DFT results

Calculations on a (10-11)-oriented Co2Ag surface (P-3m1) (6.7 Å thick film) with PBEsol yield a magnetization M of 1.13 Bohr magnetons per atom.
Calculations on RuIr3Co2 (P-1) with r²SCAN (remark: not the ground state) yield a magnetization M of 0.81 Bohr magnetons per atom.
Calculations on a (100) film of BaTiNiAs2 (about 12 Å thick, with Ta for the outermost Ti) with HISS (remark: doubtful: the run may have ended in a false, metastable or unconverged electronic or spin state) yield a magnetization M of 0.10 Bohr magnetons per atom.
With PBEsol, we obtain for a (1 1 0)-oriented TiFeCoSn surface (F-43m) (4.2 Å thick film) a magnetization M of 0.07 Bohr magnetons per atom.
Calculations on a (1 0 0)-oriented KH2NiPO5 surface (Pmn2_1) (5.5 Å thick film) with r²SCAN yield a magnetization M of 0.20 Bohr magnetons per atom.
Calculations on a thin (110)-oriented layer of MoIr (thickness ≈ 10 Å, indexed as {100} in the underlying cubic cell, Co substituted for the outermost Ir) with HSEsol (remark: doubtful) yield a magnetization M of 0.27 Bohr magnetons per atom.
With PBEsol, we obtain for a (1 1 0)-oriented FeW3 surface (Fm-3m) (8.7 Å thick film) a magnetization M of 0.43 Bohr magnetons per atom.
Calculations on the (001) surface of Cs2MnSnTe4 (Fddd) (12.7 Å film) with PBEsol yield a magnetization M of 0.62 Bohr magnetons per atom.
Calculations on the (010) surface of CrRu2 (Pnma) (6.0 Å film) with PBEsol yield a magnetization M of 0.22 Bohr magnetons per atom.
Calculations on Ti2Co (I4/mmm) with BEEF-vdW yield a magnetization M of 0.09 Bohr magnetons per atom.
Calculations on Mn2Ga2Si (P-3m1) with rMS-RPBEl yield a magnetization M of 0.88 Bohr magnetons per atom.
With PBEsol, we obtain for FeCo2Ga (Fm-3m) a magnetization M of 1.25 Bohr magnetons per atom. In experiments on it, the saturation moment per atom is 1.3 μB (low temperature compared to Tc, SQUID magnetometry).